Simulation summary

GeS2 (P42/nmc, tetragonal), tin replacing sulfur, 1-in-16 replacement; HSE06+D3(BJ); calculated widest band gap in the vicinity of the Fermi level: 1.302 eV; calculated gap between the highest occupied and lowest unoccupied levels: 1.302 eV; vs experimental value: undoped GeS2 (amorphous, glass): optical gap = 3.2 eV (approximate)
La3LuO6 (Pm), S substituting for O (site 1 of 6), 1 in 18; r²SCAN+D4; calculated widest band gap in the vicinity of the Fermi level: 3.696 eV; calculated gap between the highest occupied and lowest unoccupied levels: 3.696 eV
K3PdH5 (P4/mbm, tetragonal), silver replacing potassium (10-fold site), 1-in-12 replacement; HISS; calculated widest band gap in the vicinity of the Fermi level: 4.523 eV; calculated gap between the highest occupied and lowest unoccupied levels: 4.523 eV
zinc-blende GaN (F-43m, cubic), tellurium replacing gallium, 1-in-16 replacement; DD-r²SCANH; calculated widest band gap in the vicinity of the Fermi level: 1.731 eV; calculated gap between the highest occupied and lowest unoccupied levels: 0.000 eV; vs experimental value: undoped GaN (zincblende, F-43m): band gap = 3.3 eV (0 K, direct)
La2W2O9 (P-1), Te substituting for W (6-fold site), 1 in 4; HSE06; calculated widest band gap in the vicinity of the Fermi level: 4.602 eV; calculated gap between the highest occupied and lowest unoccupied levels: 4.602 eV
pyrochlore La2Sn2O7, rhodium replacing tin, 1-in-8 replacement; HSE06; calculated widest band gap in the vicinity of the Fermi level: 1.890 eV; calculated gap between the highest occupied and lowest unoccupied levels: 1.890 eV; M_tot per cell: 1 μB; largest atomic spin magnetic moment: 0.686 μB; vs experimental value: undoped La2Sn2O7 (pyrochlore, Fd-3m): band gap = 4.3 eV
NaAuPbSe2 (P-1), Tl substituting for Pb, 1 in 6; HSE06; calculated widest band gap in the vicinity of the Fermi level: 1.119 eV; calculated gap between the highest occupied and lowest unoccupied levels: 0.000 eV
ordered MgPbSe1.5Te0.5 (P1, triclinic), neutral native selenium interstitial, 32-atom supercell; HSE06; calculated widest band gap in the vicinity of the Fermi level: 1.742 eV; calculated gap between the highest occupied and lowest unoccupied levels: 1.742 eV
ZnAl4GeN6 (Cm, monoclinic), phosphorus replacing nitrogen (site 4 of 4), 1-in-18 replacement; HSE06; calculated widest band gap in the vicinity of the Fermi level: 3.414 eV; calculated gap between the highest occupied and lowest unoccupied levels: 3.414 eV
ZnGa2SiAs4 (I-42m, tetragonal); MN12-SX; calculated widest band gap in the vicinity of the Fermi level: 1.612 eV; calculated gap between the highest occupied and lowest unoccupied levels: 1.612 eV
CaGeO3 wollastonite, scandium replacing calcium (site 3 of 3), 1-in-6 replacement; r²SCAN; calculated widest band gap in the vicinity of the Fermi level: 3.943 eV; calculated gap between the highest occupied and lowest unoccupied levels: 0.000 eV
Ga3Al3P4As2 (P3m1); DD-RSH-CAM; calculated widest band gap in the vicinity of the Fermi level: 2.163 eV; calculated gap between the highest occupied and lowest unoccupied levels: 2.163 eV
MgZn5SSe5 (Cm, monoclinic); HSE06; calculated widest band gap in the vicinity of the Fermi level: 2.683 eV; calculated gap between the highest occupied and lowest unoccupied levels: 2.683 eV
CuMnGaS3 (P1, triclinic); DD-RSH-CAM; calculated widest band gap in the vicinity of the Fermi level: 2.398 eV; calculated gap between the highest occupied and lowest unoccupied levels: 2.398 eV; largest atomic spin magnetic moment: 4.441 μB
ordered In0.2Ga0.4Al0.4N (Imm2, orthorhombic), neutral oxygen at an interstitial site, 30-atom supercell; DD-r²SCANH; calculated widest band gap in the vicinity of the Fermi level: 3.654 eV; calculated gap between the highest occupied and lowest unoccupied levels: 3.654 eV
Rb2CaThSe4 (P2/m, monoclinic), neutral selenium vacancy (next to 1 Ca and 2 Th), 32-atom supercell; HSE06; calculated widest band gap in the vicinity of the Fermi level: 2.140 eV; calculated gap between the highest occupied and lowest unoccupied levels: 0.573 eV
Ba2GaAsO (P-1), neutral Ga vacancy, 30-atom cell; HSE06; calculated widest band gap in the vicinity of the Fermi level: 0.463 eV; calculated gap between the highest occupied and lowest unoccupied levels: 0.000 eV
In3Ga2Al3N8 (Cmm2), Pb substituting for Ga (site 2 of 2), 1 in 4; HSE06; calculated widest band gap in the vicinity of the Fermi level: 1.369 eV; calculated gap between the highest occupied and lowest unoccupied levels: 0.000 eV
YSc4In3N8 (C2/m); HSE06; calculated widest band gap in the vicinity of the Fermi level: 2.129 eV; calculated gap between the highest occupied and lowest unoccupied levels: 2.129 eV
ordered Mg0.25Hg0.25Zn0.5Te (R3m, rhombohedral), neutral zinc vacancy (site 2 of 2), 32-atom supercell; HSE06 (remark: doubtful: the moment doesn't fit the electron count, so bands are partly filled on this k-mesh); calculated widest band gap in the vicinity of the Fermi level: 1.282 eV; calculated gap between the highest occupied and lowest unoccupied levels: 0.000 eV; M_tot per cell: 1 μB; largest atomic spin magnetic moment: 0.195 μB
RbNa2Au3Bi2 (R-3m), neutral Na vacancy, 32-atom cell; LAK; calculated widest band gap in the vicinity of the Fermi level: 0.502 eV; calculated gap between the highest occupied and lowest unoccupied levels: 0.000 eV
CsCl2 (P-1, triclinic), neutral oxygen at an interstitial site, 30-atom supercell; HISS (remark: doubtful: the step to a band edge, which was taken from another method's bands, may not hold here); calculated widest band gap in the vicinity of the Fermi level: 4.075 eV; calculated gap between the highest occupied and lowest unoccupied levels: 4.075 eV
LiAg2SbS4 (I-4, tetragonal); HSE06; calculated widest band gap in the vicinity of the Fermi level: 1.858 eV; calculated gap between the highest occupied and lowest unoccupied levels: 1.858 eV
CuAlSSe (Cc, monoclinic); WC; calculated widest band gap in the vicinity of the Fermi level: 1.597 eV; calculated gap between the highest occupied and lowest unoccupied levels: 1.597 eV
AgAlO2 (I-42d, tetragonal), neutral native oxygen interstitial, 32-atom supercell; GGA-PBEsol; calculated widest band gap in the vicinity of the Fermi level: 0.676 eV; calculated gap between the highest occupied and lowest unoccupied levels: 0.141 eV; vs experimental value: undoped AgAlO2 (β, cristobalite type): band gap = 2.95 eV
HP2-SiS2; evGW0@r²SCAN; calculated widest band gap in the vicinity of the Fermi level: 4.598 eV; calculated gap between the highest occupied and lowest unoccupied levels: 4.598 eV
ilmenite-type ZnGeO3, niobium replacing germanium, dopant: Nb, 7.14%; r²SCAN+D3(BJ); calculated widest band gap in the vicinity of the Fermi level: 3.228 eV; calculated gap between the highest occupied and lowest unoccupied levels: 0.000 eV
SrCaMnSe3 (Cmcm, orthorhombic), iodine replacing selenium (6-fold site), 1-in-18 replacement; r²SCAN (remark: not the ground state); calculated widest band gap in the vicinity of the Fermi level: 1.329 eV; calculated gap between the highest occupied and lowest unoccupied levels: 0.094 eV
BaGeAs2O8 (C2/m), neutral As vacancy, 36-atom cell; evGW@r²SCAN; calculated widest band gap in the vicinity of the Fermi level: 4.563 eV; calculated gap between the highest occupied and lowest unoccupied levels: 4.563 eV
SrH4O2I2 (C2/m, monoclinic), neutral hydrogen vacancy, 27-atom supercell; GGA-PBEsol; calculated widest band gap in the vicinity of the Fermi level: 2.816 eV; calculated gap between the highest occupied and lowest unoccupied levels: 0.831 eV
ordered Hf0.5Zr0.5O2 (I41/a, tetragonal), neutral hydrogen at an interstitial site, 24-atom supercell; rev-vdW-DF2; calculated widest band gap in the vicinity of the Fermi level: 3.769 eV; calculated gap between the highest occupied and lowest unoccupied levels: 0.000 eV
Ga3AlSe4 (P63mc); HISS; calculated widest band gap in the vicinity of the Fermi level: 2.083 eV; calculated gap between the highest occupied and lowest unoccupied levels: 2.083 eV